First-principles data

- B2 TiNi (Pm-3m): DFT-PBE density of states within about 0.2 eV of the Fermi level 1.415 states/eV per atom, mean Fermi velocity 3.336 10⁵ m/s
- rhombohedral Mo<sub>3</sub>N<sub>2</sub> (R-3m): DFT-PBE density of states within about 0.2 eV of the Fermi level 0.724 states/eV per atom
- C15 Pd<sub>2</sub>Sr (Fd-3m), lattice parameters set to SrRh<sub>2</sub> values: DFT-PBEsol density of states within about 0.2 eV of the Fermi level 0.479 states/eV per atom
- Pt2GeSi (Pmc21), -2% biaxial strain in the (001) plane: DFT-PBE (remark: doubtful: the k-mesh, or the interpolation on it, may be too coarse) density of states within about 0.2 eV of the Fermi level 0.247 states/eV per atom
- Co2PtSi6 (P-3m1): DFT-r2SCAN density of states within about 0.2 eV of the Fermi level 0.241 states/eV per atom
- tetragonal copper dichloride (CuCl<sub>2</sub>) (P4/mmm): DFT (LDA) (remark: doubtful) density of states within about 0.2 eV of the Fermi level 0.586 states/eV per atom
- Sr2CuCoO6 (P4/mmm): DFT-PBEsol density of states within about 0.2 eV of the Fermi level 0.651 states/eV per atom, spin polarisation near the Fermi level -62.45 %, largest spin moment on one atom 1.852 μB
- L12 Pt<sub>3</sub>Sn, P = 8 GPa: DFT-PBE density of states within about 0.2 eV of the Fermi level 0.292 states/eV per atom, mean Fermi velocity 3.114 10⁵ m/s, Drude plasma energy (mean over directions) 2.352 eV, resistivity times mean free path, ρλ (mean over directions) 30.60 10⁻¹⁶ Ω m²
- hexagonal BrPRe (P-6m2): optB88-vdW density of states within about 0.2 eV of the Fermi level 0.890 states/eV per atom
- MoPt (P-3m1): DFT-r2SCAN density of states within about 0.2 eV of the Fermi level 0.996 states/eV per atom
- W (Im-3m): LAK density of states within about 0.2 eV of the Fermi level 0.348 states/eV per atom, mean Fermi velocity 8.758 10⁵ m/s
- tetragonal Br<sub>3</sub>PSc<sub>2</sub> (P4/mmm): DFT-r2SCAN density of states within about 0.2 eV of the Fermi level 0.316 states/eV per atom
- trigonal NWZr (P3m1), lattice parameters set to ZrWC values: SCAN density of states within about 0.2 eV of the Fermi level 0.391 states/eV per atom, mean Fermi velocity 5.811 10⁵ m/s
- orthorhombic CoFe<sub>2</sub>Ni (Pmm2): DFT (LDA) density of states within about 0.2 eV of the Fermi level 1.103 states/eV per atom, mean Fermi velocity 2.219 10⁵ m/s, spin polarisation near the Fermi level -54.10 %, largest spin moment on one atom 2.492 μB
- monoclinic Ni<sub>2</sub>PdSi<sub>4</sub>Ti (Pm), [001], [010] shear strain component = +5.4%: DFT-PBE density of states within about 0.2 eV of the Fermi level 0.562 states/eV per atom
- cubic F<sub>6</sub>NbZr (Fm-3m), lattice parameters set to ZrVF<sub>6</sub> values: DFT-PBE density of states within about 0.2 eV of the Fermi level 0.972 states/eV per atom